NiPd2Fe (space group P4/mmm, no. 123), biaxially strained by -1% in the (001) plane | HSE06 | density of states within about 0.2 eV of the Fermi level: 0.443 states/eV per atom | spin polarisation near the Fermi level: -51.03 % | largest spin moment on one atom: 3.697 μB
GaBPAs (space group Pmm2, no. 25) | PET-OMat-S (machine-learned potential) | elastic Debye temperature: 483.6 K
ZnGaNO (space group Pca2_1, no. 29) | PBE0 (remark: doubtful) | reflectance at 589 nm: 11.95 % | extinction coefficient at 589 nm: 0.000
C14H4O12 (space group P-1, no. 2) | r2SCAN+D3(BJ) | hole mass (harmonic mean over directions): 1.789 m_e
GdAu2Pb (space group Fm-3m, no. 225) | PET-OMat-S (machine-learned potential) | bulk modulus: 78 GPa
TiAl3-type Pd3In (space group I4/mmm, no. 139) | SOGGA | bulk modulus: 181 GPa
Sc3In2N5 (space group Immm) | HSEsol | theoretical band gap: 2.00 eV
HfAgZn2 (space group Fm-3m) | MACE-MPA-0 (machine-learned potential) | bulk modulus: 105 GPa
C6N6Te3 (space group P2_1/m, no. 11) | HSE06+D3(BJ) | theoretical band gap: 0.73 eV
Co3Pd4Ni (space group Pmm2), -1% uniaxial strain along [010] | HSE06 | theoretical band gap: 0.00 eV
zinc-blende SiSn, biaxially strained by +1.5% in the (111) plane | GFN1-xTB (tight binding) | volume: 27.9 Å³ per atom
stannite Cu2HgSiTe4 (space group I-42m), -2% uniaxial strain along [100] | r2SCAN50 | theoretical band gap: 2.99 eV
Pb5HgS6 (space group C2/m, no. 12), biaxially strained by -1.6% in the (001) plane | HSE06 | lattice constant a: 7.146 Å | lattice constant b: 12.20 Å | lattice constant c: 7.398 Å | density: 7.801 g/cm³ | mean distance to the nearest neighbour: 2.812 Å | shortest distance from Pb to its first shell of neighbours: 2.831 Å
Nb5TiC3N3 (space group P3m1, no. 156) | PBEsol | volume: 10.8 Å³ per atom
MoRhCo6 (space group P4/mmm) | PBEsol+SOC | theoretical band gap: 0.00 eV
Sc2In3Al2N7 (space group I4mm) | PET-OMat-S (machine-learned potential) | formation energy: -0.66 eV per atom